Computed values

Crystal & Symmetry & System & Functional & Result \\
\hline
Bi$_{2}$GeO$_{5}$ & Cmc2$_{1}$ & (001) in-plane biaxial strain of +1.5% & r²SCAN & longest distance from Ge to its first shell of neighbours 1.802 Å; strain normal to the (001) plane -0.640 % \\
Y$_{2}$Ni$_{2}$CGe$_{2}$ & C2/m & at a pressure of 16 GPa & r²SCAN & longest distance from Ge to its first shell of neighbours 2.354 Å; change in volume -10.25 % \\
anticotunnite Mg$_{2}$Ge & - & (001) in-plane biaxial strain of +1.6% & r²SCAN & longest distance from Ge to its first shell of neighbours 3.126 Å; strain normal to the (001) plane -0.682 % \\
CGeSi$_{3}$ & C2/m & at a pressure of 4 GPa & PBEsol & longest distance from Ge to its first shell of neighbours 2.055 Å; change in volume -3.399 % \\